Computed values

Crystal & System & Functional & Remark & Result \\
\hline
α-cristobalite SiO2(101) surface with 4.9 single silanol groups per nm² & surface O atom (bonded to H and Si, and to Hf of the adsorbate; level with the adsorbate-free surface's top heavy atom) beside the adsorbed product of the step O-Hf(C5H5)(NMe2)2* + NH3 → O-Hf(NH2)(NMe2)2* + CpH (earlier: HfCp(NMe2)3 binds at O-H and loses NMe2 as HNMe2), coverage 0.61 per nm² & HSE06 ΔSCF on r2SCAN+rVV10 geometries & its lab check passed, but had no case like this; the product may have lower forms & O 1s core-level binding energy (CLBE, from the surface's pre-adsorption vacuum level, aligned to one measured peak) 538.96 eV; ΔBE(O 1s) vs. the substrate peak 1.01 eV \\
(-111)-oriented monoclinic HfO2 after surface hydroxylation (2.3 × 10¹⁴ terminal and 2.3 × 10¹⁴ bridging OH groups/cm²) & O atom (in C2H7HfO3; bonded to C and Hf, and to Hf of the surface; one of 2 alike) of the adsorbed product of the step O-Hf(OMe)3* + H2O → O-Hf(OH)(OMe)2* + MeOH (earlier: Hf(OMe)4 monomer binds at O-H and loses OMe as MeOH), coverage 0.76 per nm² & r2SCAN ΔSCF on r2SCAN+rVV10 geometries & its lab check passed, but had no case like this; the product may have lower forms & O 1s core-level binding energy (CLBE, from the surface's pre-adsorption vacuum level, aligned to one measured peak) 536.94 eV; ΔBE(O 1s) vs. the substrate peak 1.73 eV; initial-state O 1s chemical shift referenced to the substrate signal 0.91 eV; screening component of the substrate-referenced oxygen 1s binding-energy shift 0.82 eV \\
amorphous Al2O3 with 7.2 OH per nm² & O atom (bonded to 2 H, and to Al of the surface; donating an H bond to O) of intact adsorbed H2O, coverage 0.90 per nm² & HSE06 ΔSCF on r2SCAN+rVV10 geometries & one small patch, and a learned potential made the glass; the surface is metastable, as it has a lower form & O 1s core-level binding energy (CLBE, from the surface's pre-adsorption vacuum level, aligned to one measured peak) 538.20 eV; ΔBE(O 1s) vs. the substrate peak 2.21 eV \\